With GW (G₀W₀@PBE), we obtain for monoclinic MgScGaSnN<sub>4</sub> (Pm) a calculated band-gap energy of 2.23 eV. With PET-OMat-S (machine-learned potential), we obtain for LaIr3GeSi (P6/mmm) (-3% biaxial strain in the (0001) plane) an E(ε) − E(0) of 34.62 meV/atom and a mean biaxial stress (tension positive) of -11.34 GPa. As measured, Co2Ge (P63/mmc) has a band gap of 0 eV (hexagonal, metallic, no gap). Calculations on Ni2In-type dicobalt germanide with SCAN yield a calculated band-gap energy of 0.00 eV. With PBE+D3(BJ), we obtain for trigonal W<sub>2</sub>Ta<sub>2</sub>S<sub>3</sub>Se<sub>5</sub> (P3m1) a density of states within about 0.4 eV of the Fermi energy of 0.347 states/eV per atom. Calculations on HoAuSn (F-43m) (+3% biaxial strain in the (001) plane) with GGA-PBEsol yield a density of states within about 0.2 eV of the Fermi energy of 1.964 states/eV per atom, an avg. Fermi velocity v<sub>F</sub> of 0.964 10⁵ m/s, a spin polarisation of the electronic states near the Fermi level of -85.39 %, a maximum local spin moment of 3.561 Bohr magnetons, an E(ε) − E(0) of 14.84 meV/atom and a mean biaxial stress (tension positive) of 3.478 GPa. With LDA, we obtain for orthorhombic SnGeSi<sub>2</sub>O<sub>8</sub> (Imm2) (biaxially strained by -1.2% in the (100) plane) a calculated band-gap energy of 2.78 eV. With PBE0@PBE, we obtain for BaZnOS (Cmcm) a calculated min. direct gap of 4.495 eV. Calculations on rhombohedral CsLiClBr (R3m) with HSE06@PBE yield a calculated min. direct gap of 5.333 eV. With TPSS, we obtain for cubic double perovskite Ba<sub>2</sub>BiTaO<sub>6</sub> (remark: doubtful: it includes the strain energy of another functional's geometry) an E<sub>f</sub> of -2.56 eV atom⁻¹. With GGA-PBE, we obtain for monoclinic SnWO<sub>5</sub> (Pm) (+1.6% biaxial strain parallel to (001), zero out-of-plane strain) (remark: doubtful) an electron band mass of 0.57 m0. With LDA, we obtain for tetragonal CoNiZnSn (P4mm) (biaxially strained by +2.4% in the (001) plane) a net magnetization of 0.10 μB per atom. Calculations on orthorhombic chromium tantalate (Cmmm) with r²SCAN yield a net magnetization of 0.50 μB per atom.